First-principles data

| Compound | Case | Theory | Isotropic hyperfine parameter A_iso of ¹⁴N [MHz] | Axial part b of the ¹⁴N hyperfine interaction (A∥ = a_iso + 2b) [MHz] | C_Q(¹⁴N) [MHz] | Atomic spin population (Voronoi partitioning) [electrons] |
|---|---|---|---|---|---|---|
| GaN | Rh in an interstitial position, charge +1, spin 1, about C3v symmetry, nucleus: N with 4 Ga at 1.92 to 2.13 Å and 1 Rh at 2.22 Å, 2.22 Å from the atom with the most spin, mean of 3 alike | DD-PBE0 on HSE06 geometries | 12.7 | 1.79 | 1.07 | 0.061 |
| AlN | complex of substitutional Ga on the Al site and an Al vacancy defect, charge -2, spin 1/2, about Cs symmetry, nucleus: N with 4 Al at 1.89 to 1.90 Å, 2.89 Å from the atom with the most spin, mean of 2 alike | PBEsol on HSE06 geometries | 2.65 | 2.21 | -0.07 | 0.040 |